First-principles data

Sr2CuFeO3S (P4/nmm, #129), neutral iron-site vacancy, at the Fe-rich extreme by r²SCAN -> formation energy 3.43 eV
Sr2Bi2O2Te3 (C2/m, #12), neutral strontium-site vacancy, at the Sr-rich extreme by r2SCAN+rVV10 -> formation energy 6.44 eV
AuAl5Te8 (P-42m), neutral Te vacancy, site 4n at 0.27 0.27 0.88, Te-rich by r2SCAN+rVV10 -> formation energy 1.35 eV
Cu2HgSnTe3S (Cm, #8), neutral mercury-site vacancy, at the Hg-rich extreme by r2SCAN+rVV10 -> formation energy 0.82 eV
AsPO5 (P212121), neutral O vacancy, site 4a at 0.09 0.82 0.04, O-rich by r²SCAN -> formation energy 2.94 eV
FeAl6Ge2 (P-62m, #189), neutral germanium-site vacancy, at the Ge-rich extreme by r²SCAN -> formation energy 1.39 eV
Fe6Ga5 (C2/m, #12), neutral gallium-site vacancy, 4i, frac. coords. 0.12 0 0.47, μ_Ga at the Ga-rich limit by r²SCAN -> formation energy 1.42 eV
GaAlAsP (R3m, #160), neutral phosphorus-site vacancy, at the P-rich extreme by r²SCAN -> formation energy 4.16 eV
ZnBr2 (I4_1/acd, #142), neutral zinc-site vacancy, at the Zn-rich extreme by r2SCAN+rVV10 -> formation energy 4.77 eV
Cd3ZnS4 (P-43m), neutral S vacancy, S-rich by r²SCAN -> formation energy 2.76 eV
La3B2N5 (P2_1/c, #14), neutral nitrogen-site vacancy, 4e site (0.05, 0.24, 0.88), under N-rich conditions by r²SCAN -> formation energy 3.13 eV
NdScSi (I4/mmm, #139), neutral scandium-site vacancy, at the Sc-rich extreme by r²SCAN -> formation energy 1.58 eV
Zr3Al3C5 (P63/mmc), neutral Zr vacancy, site 4f at 1/3 2/3 0.6, Zr-rich by r²SCAN -> formation energy 6.32 eV
high-pressure (VO)2P2O7, neutral vanadium-site vacancy, at the V-rich extreme by r2SCAN+U -> formation energy 10.04 eV
rock-salt CrN (Fm-3m), neutral N vacancy, N-rich by r²SCAN -> formation energy 2.20 eV
orthorhombic Y3Ge5, neutral germanium-site vacancy, 8a position, fractional coordinates 0, 0, 0.44, germanium-rich environment by r²SCAN -> formation energy 0.51 eV
tetragonal Ba2MgSi2O7, neutral barium-site vacancy, at the Ba-rich extreme by r²SCAN -> formation energy 10.98 eV
pyroxene-type BiGaO3, neutral oxygen-site vacancy, Wyckoff position 8f (0.1, 0.23, 0.95), in the O-rich limit by r²SCAN -> formation energy 4.05 eV
RhAs2 (P21/c), neutral As vacancy, site 4e at 0.34 0.63 0.13, As-rich by r²SCAN -> formation energy 3.06 eV
hexagonal NbB2, neutral boron-site vacancy, at the B-rich extreme by r²SCAN -> formation energy 0.17 eV
MnCrF5 (C2/c), neutral F vacancy, site 8f at 0.02 0.3 0.97, F-rich by r2SCAN+U -> formation energy 4.99 eV
ZnBe3Se4 (P-43m), neutral Se vacancy, Se-rich by r²SCAN -> formation energy 4.31 eV
CaInIrO6 (P-31c, #163), neutral iridium-site vacancy, at the Ir-rich extreme by r²SCAN -> formation energy 4.92 eV
LaCo2AsN (Cmcm, #63), neutral lanthanum-site vacancy, at the La-rich extreme by r²SCAN -> formation energy 4.62 eV
AgInSeS (Cc, #9), neutral indium-site vacancy, at the In-rich extreme by r2SCAN+rVV10 -> formation energy 4.09 eV
SrAl2(PO4)2F2 (P2_12_12_1, #19), neutral fluorine-site vacancy, 4a position, fractional coordinates 0.21, 0.26, 0.46, fluorine-rich environment by r²SCAN -> formation energy 7.01 eV
antiperovskite Mn3PdN, neutral nitrogen-site vacancy, at the N-rich extreme by r²SCAN -> formation energy 1.77 eV
Mn2Co3Al (Cmmm, #65), neutral manganese-site vacancy, at the Mn-rich extreme by r²SCAN (remark: ends as Co on Mn's site beside a vacancy of Co) -> formation energy 1.88 eV
ordered AlSb0.5As0.5 (I-42d, #122), neutral arsenic-site vacancy, at the As-rich extreme by r2SCAN+rVV10 -> formation energy 4.19 eV